luzonite-type Ga0.75Al0.25As, interstitial nitrogen (N_i), ordered alloy / G0W0 from r2SCAN + r2SCAN relaxation energies (remark: a lower state may be missing; a charge may not be stable; not converged with the cell's size; not checked against measurements) / donor level (1+/0) above Ev 0.23 eV
anatase TiO2 (No. 141), nitrogen-on-oxygen substitution (N_O), net magnetization 1 μB (q = +4), 2 μB (q = +3), metastable geometry for q = +4 / DD-r2SCAN (remark: it has rearranged away from the named sites; one charge is never the lowest (negative U)) / transition level (4+/3+) above Ev 2.35 eV / transition level (4+/3+) below Ec 1.62 eV
diamond cubic Si, carbon–antimony complex (C_i–Sb_Si), net spin moment: 1 μB for charge 0, 0 μB for charge -1 / HISS (remark: this method missed its lab check) / acceptor level (0/1-) above Ev 1.37 eV / acceptor level (0/1-) below Ec 0.05 eV
YAG (Y3Al5O12), nitrogen-on-oxygen substitution (N_O) / hybrid DFT (HSE06) (remark: the host's gap may be too narrow; not checked against measurements) / transition level (4+/3+) above Ev 1.57 eV / transition level (4+/3+) below Ec 4.72 eV / transition level (3+/0) above Ev 1.67 eV / transition level (3+/0) below Ec 4.61 eV
rhombohedral Bi2Se3 (No. 166), magnesium-on-bismuth substitution (Mg_Bi) / HSE06 + a hydrogenic model with r2SCAN's band mass (remark: spin-orbit coupling matters here, and is left out; this method missed its lab check) / acceptor level (0/1-) above Ev 0.00 eV / acceptor level (0/1-) below Ec 0.84 eV
C-type Sc2O3, platinum-on-scandium substitution (Pt_Sc), at the 24d position, 6 × O at ⟨d⟩ = 2.12 Å / r2SCAN with HSE06 band edges (remark: spin-orbit coupling matters here, and is left out; less sure for a partly filled d or f shell; a charge may not be stable; the host's gap may be too narrow) / donor level (1+/0) above Ev 2.70 eV / donor level (1+/0) below Ec 2.99 eV / acceptor level (0/1-) above Ev 2.93 eV / acceptor level (0/1-) below Ec 2.76 eV
InAlP2 (P-4m2), Ru on In's site / r2SCAN with HSE06 band edges (remark: less sure for a partly filled d or f shell; a charge may not be stable) / double acceptor level (1-/2-) above Ev 2.11 eV / double acceptor level (1-/2-) below Ec 0.16 eV
Pt adatom defect on a suspended 1T-ZrSe2 monolayer / r2SCAN+rVV10 (remark: depends on the cell's size; the carrier is lower when delocalised; such values missed their lab check) / transition level (2+/0) above Ev -0.38 eV / transition level (2+/0) below Ec 1.22 eV / ε(+2/0) vs. vacuum -6.37 eV
quartz (SiO2) (No. 154), interstitial boron (B_i), net magnetization 1 μB (q = +2), 0 μB (q = +1), metastable geometry for q = +1 / DD-r2SCAN (remark: one charge is never the lowest (negative U)) / double donor level (2+/1+) above Ev 5.61 eV / double donor level (2+/1+) below Ec 4.97 eV
HfZrO4 (P-1), Cd on Zr's site, an ordered alloy / DD-RSH-CAM / donor level (1+/0) above Ev 1.82 eV / donor level (1+/0) below Ec 4.71 eV / transition level (0/2-) above Ev 1.97 eV / transition level (0/2-) below Ec 4.56 eV
ordered ZnSe0.25S0.75 (No. 215), bromine-on-selenium substitution (Br_Se), ordered alloy / DD-RSH-CAM + a hydrogenic model with r2SCAN's band mass (remark: this method missed its lab check) / donor level (1+/0) above Ev 3.67 eV / donor level (1+/0) below Ec 0.03 eV
ordered inverse spinel Zn2SnO4 (No. 91), yttrium-on-tin substitution (Y_Sn) / DD-RSH-CAM (remark: the host's gap may be too wide; this method missed its lab check) / transition level (1+/1-) above Ev 1.89 eV / transition level (1+/1-) below Ec 2.88 eV